DFT results

Within PET-OMat-S (machine-learned potential), orthorhombic Hf₂MgSi₂ (Immm, orthorhombic) is found to have a bulk modulus of 124 GPa.
tetragonal MoCo₅Si₄ (P4/mmm, tetragonal) was studied in r2SCAN (remark: doubtful), where its bulk modulus equals 241 GPa.
Within PBEsol, orthorhombic Li₃CuI₄ (Amm2, orthorhombic) is found to have a bulk modulus of 21 GPa.
Within PET-OMat-S (machine-learned potential), rhombohedral HgBe₃S₃Te (R3m, rhombohedral) is found to have a bulk modulus of 47 GPa.
tetragonal MnV₅Cr₂ (I4/mmm, tetragonal) was studied in PBEsol, where its bulk modulus equals 233 GPa.
cubic Ba₃InO (Pm-3m, cubic) was studied in WC, where its bulk modulus equals 39 GPa.
tetragonal ZrNbAg₁₂Sb₂ (I4/mmm, tetragonal) was studied in r2SCAN, where its bulk modulus equals 96 GPa.
Within HSE06, rhombohedral Ru₂RhAl₄ (R-3m, rhombohedral) is found to have a bulk modulus of 177 GPa.
tetragonal Mo₆AlSi (P4/mmm, tetragonal) was studied in PET-OMat-S (machine-learned potential) (remark: doubtful: the cell is unstable against strain in DFT), where its bulk modulus equals 215 GPa.
tetragonal Co₇Pb (I4/mmm, tetragonal) was studied in r2SCAN (remark: doubtful), where its bulk modulus equals 155 GPa.
Within PET-OMat-S (machine-learned potential), LaPdGa2Si (I4mm) is found to have a bulk modulus of 85 GPa.
hexagonal MnWP₂ (P6₃/mmc, hexagonal) was studied in SevenNet-0 (machine-learned potential), where its bulk modulus equals 179 GPa.
Within SevenNet-0 (machine-learned potential), MgAs2O6 (P-421m) is found to have a bulk modulus of 144 GPa.
Within PET-OMat-S (machine-learned potential), monoclinic FeNi₂Co₂Pt₄ (Cm, monoclinic) is found to have a bulk modulus of 98 GPa.
trigonal ZrSn₂S₆ (P-31m, trigonal) (P-31m-ordered, unlike-pair fraction 33%) was studied in PET-OMat-S+D3(BJ) (machine-learned potential), where its bulk modulus equals 41 GPa.
Within PBEsol, tetragonal Ti₁₀Mn₈FeCo (I4/mmm, tetragonal) is found to have a bulk modulus of 201 GPa.
tetragonal ZnGa₆Al (P4/mmm, tetragonal) (P = 10 GPa) was studied in PBEsol (remark: doubtful: it relaxed to a cell whose proportions differ from the given one's by over 8%), where its bulk modulus equals 107 GPa.
Cs2PF6 (Fm-3m) was studied in PBEsol, where its bulk modulus equals 17 GPa.
Within MACE-MPA-0 (machine-learned potential), cubic UPt₂In (Fm-3m, cubic) (remark: not the ground state) is found to have a bulk modulus of 124 GPa.
monoclinic SrSi₄O₉ (C2, monoclinic) was studied in r2SCAN, where its bulk modulus equals 158 GPa.
Within MACE-MPA-0 (machine-learned potential), tetragonal Cu₆Fe₂ZrS₈ (P-4m2, tetragonal) (remark: not the ground state) is found to have a bulk modulus of 65 GPa.
tetragonal Ga₄C₂SSe (I-4, tetragonal) was studied in PET-OMat-S+D3(BJ) (machine-learned potential), where its bulk modulus equals 102 GPa.
tetragonal V₃CrC₄ (P4/mmm, tetragonal) was studied in PBEsol, where its bulk modulus equals 335 GPa.
Within PBEsol, NaSr2Ca2B3N6 (Fmmm) is found to have a bulk modulus of 84 GPa.